Calculated properties

Al4PN3 [#215] was studied in PBE, where its lowest Γ-point phonon frequency excluding acoustic modes (imaginary reported as negative) equals 238.1 1/cm.
Within PBEsol+D3(BJ), Al2NP [#156] (-1% biaxial strain parallel to (0001)) is found to have a lowest Γ-point phonon frequency excluding acoustic modes (imaginary reported as negative) of 138.1 1/cm.
ordered InAs0.6Sb0.4 [#119] was studied in PBEsol, where its lowest Γ-point phonon frequency excluding acoustic modes (imaginary reported as negative) equals 30.29 1/cm.
germanium [#206] (pressurized to 4 GPa) was studied in PBEsol, where its lowest Γ-point phonon frequency excluding acoustic modes (imaginary reported as negative) equals 65.98 1/cm.
Within PET-MAD-S 1.6 (machine-learned potential), RbNaMg2F6 [P4/mmm] is found to have a lowest Γ-point phonon frequency excluding acoustic modes (imaginary reported as negative) of -50.59 1/cm.
Within MACE-MPA-0 (machine-learned potential), ordered VTa0.5Nb0.5O4 [#12] is found to have a lowest Γ-point phonon frequency excluding acoustic modes (imaginary reported as negative) of -65.79 1/cm.
Y2Ga3N5 [I4/mmm] was studied in MACE-MPA-0 (machine-learned potential), where its lowest Γ-point phonon frequency excluding acoustic modes (imaginary reported as negative) equals -332.6 1/cm.
Within r²SCAN, Cd2HgS3 [Imm2] is found to have a lowest Γ-point phonon frequency excluding acoustic modes (imaginary reported as negative) of 30.53 1/cm.
Nb3V2N5 [#12] was studied in PET-OMat-S (machine-learned potential) (remark: not the ground state), where its lowest Γ-point phonon frequency excluding acoustic modes (imaginary reported as negative) equals -96.69 1/cm.
Within PET-OMat-S (machine-learned potential), Co2Ni3CuAl6 [#8] is found to have a lowest Γ-point phonon frequency excluding acoustic modes (imaginary reported as negative) of 106.7 1/cm.
A two-dimensional structure of germanium monosulfide (in-plane ε_xx = ε_yy = +1%) was studied in SevenNet-0 (machine-learned potential), where its lowest Γ-point phonon frequency excluding acoustic modes (imaginary reported as negative) equals 58.80 1/cm.
Within PBE, tausonite (strontium titanate) (+1% biaxial strain parallel to (001)) is found to have a lowest Γ-point phonon frequency excluding acoustic modes (imaginary reported as negative) of -185.6 1/cm, a relative permittivity ε_r (electronic contribution, averaged over directions) of 6.386, a directionally averaged long-wavelength refractive index of 2.527 and an optical birefringence (extraordinary minus ordinary) of 0.017. Experimentally, unstrained SrTiO3 (Pm-3m) has an electronic permittivity of 6.1 (refractive index squared) and a refractive index of 2.41 (visible light). Experimentally, unstrained SrTiO3 (phase not stated) has a size of the birefringence of 0.001 (single crystal, 99% 18O-substituted, ferroelectric, approximate low-temperature maximum, zero field, rotating analyzer).
Within LDA, 1T-hafnium diselenide (-3% (0001) biaxial strain, out-of-plane dimension fixed) is found to have a lowest Γ-point phonon frequency excluding acoustic modes (imaginary reported as negative) of 115.7 1/cm.
Within PET-OMAD-S (machine-learned potential), BiTe [Fm-3m] (+1.5% biaxial strain in the (110) plane) is found to have a lowest Γ-point phonon frequency excluding acoustic modes (imaginary reported as negative) of 97.24 1/cm.
PbMgSSe [R3m] was studied in PET-OMat-S (machine-learned potential), where its lowest Γ-point phonon frequency excluding acoustic modes (imaginary reported as negative) equals 35.23 1/cm.
Within MACE-MPA-0 (machine-learned potential), Mg6SSe4Te [P3m1] is found to have a lowest Γ-point phonon frequency excluding acoustic modes (imaginary reported as negative) of 29.45 1/cm.